Calculations on Ga2In2Se3Te [Cm] with HSE06+D3(BJ) yield a volume of 27.1 Å³ per atom.
With GGA-PBEsol, we obtain for Au4AgIn intermetallic [C2/m] (uniaxially strained by -1.6% along [001]) a volume of 17.5 Å³ per atom.